Task: estimate the r2SCAN+U result for tetragonal CrNdSrO4 (space group I4mm) (remark: 4f moments left out).
Answer: lead of parallel spins with both orders on one structure -87.7 meV per magnetic atom, change of the lead of parallel spins for each 1% more volume 3.74 meV per magnetic atom, size of the moments with parallel spins over that in the opposed order 1.01, excess volume of parallel spins over the opposed order 0.40 %, share of the antiparallel order's lead that 1% more volume takes away 4.3 % and lead of the antiparallel order, with both orders on one structure 88 meV per magnetic atom